First-principles data

Task: estimate the r²SCAN result for vanadium dioxide(R).
Answer: lattice constant a 4.541 Å and lattice constant c 2.829 Å
In the lab, it shows a = 4.55, c = 2.86 Å (rutile R, high-temperature phase).

Task: estimate the SCAN+rVV10 result for the V_{Mg}⁰ defect in Mg₂Ga₉Al (P4/mmm) (24-site supercell, all Δμ = 0 relative to the elemental phases) (remark: doubtful: it includes the strain energy of another functional's geometry).
Answer: formation energy E_f 0.8 eV

Q: What does HISS give for a two-dimensional crystal of ScBiTe₃?
A: The calculated largest gap near E_F is 1.970 eV and the calculated energy of the lowest unoccupied state relative to the highest occupied state is 1.970 eV.

Q: What does HISS give for MnPd4Zn3 (Pmmm)?
A: The calculated band gap is 0.0 eV.

Q: What does v2-sregTM give for the (110) surface of TaIrSi (Pnma) (6.5 Å film)?
A: The density of states within about 0.2 eV of the Fermi energy is 0.618 states/eV per atom.

Task: estimate the r2SCAN+SOC result for the Taᵢ⁰ defect in TaNbInC (P-6m2) (32-atom host supercell).
Answer: density of states within about 0.4 eV of the Fermi energy 0.397 states/eV per atom

Q: What does r²SCAN give for the V_{Ga}⁰ defect (site 2 of 2) in Ga₂B₃N₅ (Cm) (30-atom host supercell)?
A: The total spin moment per cell is 3.001 μB and the highest spin moment of any atom is 0.518 μB.

Task: estimate the r²SCAN result for In₄NP₂As(010) (Cm) (4.0 Å thin film).
Answer: surface energy σ 0.5 J m-2

Q: What does HSE give for MoTaAs₃ (C2/m)?
A: The density of states within about 0.4 eV of the Fermi energy is 0.332 states/eV per atom.

Q: What does GGA-PBEsol give for the V_{La}⁰ defect (next to 3 Pt) in La₈IrPt₅ (I-4) (28-site supercell, all Δμ = 0 relative to the elemental phases)?
A: The formation energy E_f is 2.1 eV.

Q: What does r²SCAN give for the Si_{In} defect (next to 11 Ag and 1 In) in Ag₁₃In₃ (Amm2) (sublattice concentration 1/6)?
A: The substitutional energy is 1.1 eV.

Task: estimate the MS-B86bl result for the Sb_{Zn} defect (site 4 of 4) in HgZn₂Te₃ (Pm) (sublattice concentration 1/8) (remark: doubtful: it includes the strain energy of another functional's geometry).
Answer: substitutional energy 2.3 eV

Task: estimate the GGA-PBEsol result for the V_{Al}⁰ defect (site 1 of 3) in InGaAl₂P₄ (P-4m2) (32-atom host supercell).
Answer: calculated largest gap near E_F 1.171 eV and calculated energy of the lowest unoccupied state relative to the highest occupied state 0.000 eV

Task: estimate the AK13 result for the In_{Hg} defect (site 1 of 3) in Hg₃S₂Se (Cc) (sublattice concentration 1/18).
Answer: calculated largest gap near E_F 0.338 eV and calculated energy of the lowest unoccupied state relative to the highest occupied state 0.000 eV

Q: What does MS1 give for a neutral Ga vacancy (5-fold site) in Sr3Pt4Ga7 (P-1) (28-atom cell)?
A: The density of states within about 0.4 eV of the Fermi energy is 0.416 states/eV per atom.

Task: estimate the SevenNet-l3i5 (machine-learned potential) result for Mn₆Al₂GaB₆ (C2/m).
Answer: cell volume per atom 9 Å^3/atom

Q: What does GGA-PBEsol give for the (001) surface of RbSb (P212121) (6.4 Å film)?
A: The E_vac − E_CBM is 1.5 eV.

Q: What does GGA-PBEsol give for Ba2HfS2Se2 (I4/mmm)?
A: The VRH shear modulus G is 30.27 GPa, the E_Hill is 77.63 GPa, the c11 is 132.0 GPa, the c12 is 30.39 GPa and the c13 is 26.55 GPa.

Task: estimate the r²SCAN result for a neutral Ta vacancy (site 2 of 2) in Ta2Nb4C3 (Cm) (27-atom cell).
Answer: density of states within about 0.4 eV of the Fermi energy 0.454 states/eV per atom

Task: estimate the r2SCAN+rVV10 result for the Li_{Pd} defect in PdAu₃ (P6₃/mmc) (sublattice concentration 1/6) (remark: doubtful).
Answer: substitutional energy -1.1 eV

Q: What does HSE06+D3(BJ) give for the Sb_{As} defect (site 2 of 2) in orpiment (arsenic trisulfide) (P2₁/c) (sublattice concentration 1/16) (remark: doubtful: it includes the strain energy of another functional's geometry)?
A: The substitutional energy is -0.2 eV.

Q: What does HSE give for the Pb_{Se}⁰ defect (next to 6 Sn) in Pb₃Sn₃S₄Se₂ (P3m1) (36-atom host supercell)?
A: The highest spin moment of any atom is 0.001 μB.

Q: What does HSE give for Pt₂Ni(100) (I4/mmm) (5.4 Å thin film)?
A: The density of states within about 0.2 eV of the Fermi energy is 0.342 states/eV per atom, the spin polarisation near the Fermi level is 22.76 % and the highest spin moment of any atom is 1.454 μB.

Task: estimate the DD-r2SCANH result for the V_{Ge}⁰ defect (site 2 of 2) in ZrTiGe₂O₈ (P2) (24-atom host supercell).
Answer: calculated energy of the lowest unoccupied state relative to the highest occupied state 0.000 eV, total spin moment per cell 4 μB and highest spin moment of any atom 0.713 μB